Calculated properties

aluminum at the [1-10] tilt Σ3 (111) symmetric coincidence-site-lattice grain boundary in BCC W, substituted for the most compressed W atom, one solute atom per 0.70 nm² of grain boundary by DFT-r2SCAN (remark: this method missed its lab check) => impurity segregation energy with respect to the substitutional position in bulk W (negative = attractive) -0.44 eV